{"compound": "rhombohedral Hf2MgRh4Zn", "space_group": "R-3m, no. 166", "system": "neutral V_Rh (next to 4 Hf, 1 Mg and 3 Zn), 32-atom host supercell", "method": "TM", "electronic DOS in a window of about ±0.4 eV centered on the Fermi energy [states/eV per atom]": 0.361}
{"compound": "triclinic Se3Te5V9", "space_group": "P1, no. 1", "method": "DFT-LDA", "remark": "doubtful: the cells may differ in a second way, such as a distortion that only some of them made, so their differences needn't come from the stated change", "electronic DOS in a window of about ±0.4 eV centered on the Fermi energy [states/eV per atom]": 0.710}
{"compound": "tetragonal Ag3Ba2GaIn4", "space_group": "P-4m2, no. 115", "method": "r2SCAN+SOC", "electronic DOS in a window of about ±0.4 eV centered on the Fermi energy [states/eV per atom]": 0.518}
{"compound": "Pd4In3Al", "space_group": "R3", "system": "Zn substituting for In, 1 in 12", "method": "SG4", "electronic DOS in a window of about ±0.4 eV centered on the Fermi energy [states/eV per atom]": 0.353}
{"compound": "trigonal NNbTa", "space_group": "P-3m1, no. 164", "method": "HSEsol", "electronic DOS in a window of about ±0.4 eV centered on the Fermi energy [states/eV per atom]": 0.316}
{"compound": "tetragonal AgAl2Zr2", "space_group": "P4/mbm, no. 127", "method": "v2-sregTM", "electronic DOS in a window of about ±0.4 eV centered on the Fermi energy [states/eV per atom]": 0.506}
{"compound": "cubic CuFeHf2", "space_group": "Fm-3m, no. 225", "system": "neutral Hf_Fe, 32-atom host supercell", "method": "r2SCAN meta-GGA", "electronic DOS in a window of about ±0.4 eV centered on the Fermi energy [states/eV per atom]": 0.711, "net magnetic moment of the simulation cell (spin only) [μ_B]": 0.058, "largest on-site spin moment [μ_B]": 1.503}
{"compound": "orthorhombic CGeSi2", "space_group": "Cmm2, no. 35", "system": "neutral V_C (site 2 of 2), 32-atom host supercell", "method": "DFT (PBEsol)", "electronic DOS in a window of about ±0.4 eV centered on the Fermi energy [states/eV per atom]": 0.136}
{"compound": "orthorhombic AlPd5Pt2", "space_group": "Pbam, no. 55", "method": "SCAN+rVV10", "electronic DOS in a window of about ±0.4 eV centered on the Fermi energy [states/eV per atom]": 0.987}
{"compound": "tetragonal Mo5Nb2Ti", "space_group": "I4/mmm, no. 139", "method": "DFT-LDA", "electronic DOS in a window of about ±0.4 eV centered on the Fermi energy [states/eV per atom]": 0.808}
{"compound": "tetragonal In2Mg6N", "space_group": "P4/mmm, no. 123", "method": "DFT-LDA", "electronic DOS in a window of about ±0.4 eV centered on the Fermi energy [states/eV per atom]": 0.339}
{"compound": "tetragonal Ni4Sb2Y", "space_group": "P4_2/mnm, no. 136", "system": "neutral Sb_Y, 28-atom host supercell", "method": "DFT (PBEsol)", "electronic DOS in a window of about ±0.4 eV centered on the Fermi energy [states/eV per atom]": 0.767}
{"compound": "rhombohedral Ca4Ni", "space_group": "R-3m, no. 166", "system": "Cu_Ni, 1/7 substitution", "method": "DFT-LDA", "electronic DOS in a window of about ±0.4 eV centered on the Fermi energy [states/eV per atom]": 0.739}
{"compound": "CaPd2GeSi", "space_group": "P4/nmm", "system": "neutral Pd vacancy (5-fold site), 30-atom cell", "method": "DFT (PBEsol)", "electronic DOS in a window of about ±0.4 eV centered on the Fermi energy [states/eV per atom]": 0.480}
{"compound": "Hf5Ti2C7", "space_group": "C2/m", "method": "r2SCAN meta-GGA", "electronic DOS in a window of about ±0.4 eV centered on the Fermi energy [states/eV per atom]": 0.132}
{"compound": "Sr5Ge2Sb", "space_group": "Fmmm", "system": "neutral Sr vacancy (9-fold site), 32-atom cell", "method": "r2SCAN+SOC", "electronic DOS in a window of about ±0.4 eV centered on the Fermi energy [states/eV per atom]": 0.307}
{"compound": "Zr2Ru3In", "space_group": "P4/mmm", "system": "neutral Zr vacancy, 24-atom cell", "method": "SCAN+rVV10", "electronic DOS in a window of about ±0.4 eV centered on the Fermi energy [states/eV per atom]": 0.662}
{"compound": "cubic AuCo4Ti", "space_group": "F-43m, no. 216", "system": "vanadium-on-Ti substitution, 1/4 substitution", "method": "r2SCAN-L", "remark": "doubtful", "electronic DOS in a window of about ±0.4 eV centered on the Fermi energy [states/eV per atom]": 1.126, "spin polarisation of the electronic states near the Fermi level [%]": -60.49, "net magnetic moment of the simulation cell (spin only) [μ_B]": 19.58, "largest on-site spin moment [μ_B]": 1.868}
{"compound": "trigonal NbS8SnW2", "space_group": "P3m1, no. 156", "system": "neutral V_S (site 1 of 8), 36-atom host supercell", "method": "HSE06 hybrid DFT", "electronic DOS in a window of about ±0.4 eV centered on the Fermi energy [states/eV per atom]": 0.213}
{"compound": "cubic PtSe", "space_group": "Fm-3m, no. 225", "method": "WC", "electronic DOS in a window of about ±0.4 eV centered on the Fermi energy [states/eV per atom]": 0.522}
{"compound": "NiAs-type ScTe", "space_group": "P63/mmc", "system": "Sb substituting for Sc, 1 in 18", "method": "WC", "electronic DOS in a window of about ±0.4 eV centered on the Fermi energy [states/eV per atom]": 0.782}
{"compound": "rhombohedral Fe2O6ScSn", "space_group": "R3, no. 146", "system": "Sb_Sn, 1/4 substitution", "method": "r2SCAN meta-GGA", "remark": "doubtful", "electronic DOS in a window of about ±0.4 eV centered on the Fermi energy [states/eV per atom]": 0.336, "net magnetic moment of the simulation cell (spin only) [μ_B]": 0.110}
{"compound": "Mg5Y", "space_group": "R32", "system": "neutral Y vacancy, 24-atom cell", "method": "HSE06 hybrid DFT", "electronic DOS in a window of about ±0.4 eV centered on the Fermi energy [states/eV per atom]": 0.500}
{"compound": "tetragonal CMgNi2Ru", "space_group": "P4/mmm, no. 123", "method": "r2SCAN meta-GGA", "remark": "doubtful: the average over energy may be far from the value at the Fermi level itself, and can even change the other way", "electronic DOS in a window of about ±0.4 eV centered on the Fermi energy [states/eV per atom]": 0.439}
{"compound": "monoclinic MoTa3W12", "space_group": "C2/m, no. 12", "method": "SOGGA", "electronic DOS in a window of about ±0.4 eV centered on the Fermi energy [states/eV per atom]": 0.408}
{"compound": "trigonal Hf2S4Se2Ta", "space_group": "P-3m1, no. 164", "method": "HSE06+D3(BJ)", "electronic DOS in a window of about ±0.4 eV centered on the Fermi energy [states/eV per atom]": 0.216}
{"compound": "NiAs-type AlAs", "space_group": "P6_3/mmc, no. 194", "method": "SOGGA", "electronic DOS in a window of about ±0.4 eV centered on the Fermi energy [states/eV per atom]": 0.217}
{"compound": "tetragonal Au2BaCa", "space_group": "P4/mmm, no. 123", "system": "Rb_Ba, 1/8 substitution", "method": "r2SCAN meta-GGA", "electronic DOS in a window of about ±0.4 eV centered on the Fermi energy [states/eV per atom]": 0.623}
{"compound": "tetragonal Al5Pd", "space_group": "I4/mcm, no. 140", "system": "Zn_Pd, 1/8 substitution", "method": "HISS", "electronic DOS in a window of about ±0.4 eV centered on the Fermi energy [states/eV per atom]": 0.205}
{"compound": "Ga2PAs", "space_group": "P4/mmm", "method": "DFT-LDA", "electronic DOS in a window of about ±0.4 eV centered on the Fermi energy [states/eV per atom]": 0.485}
{"compound": "tetragonal AlMgRu4Sc2", "space_group": "P4/mmm, no. 123", "system": "neutral Sc_Mg, 32-atom host supercell", "method": "r2SCAN-L", "electronic DOS in a window of about ±0.4 eV centered on the Fermi energy [states/eV per atom]": 0.952}
{"compound": "monoclinic Ag6CdMg5", "space_group": "C2/m, no. 12", "method": "r2SCAN meta-GGA", "remark": "doubtful", "electronic DOS in a window of about ±0.4 eV centered on the Fermi energy [states/eV per atom]": 0.253}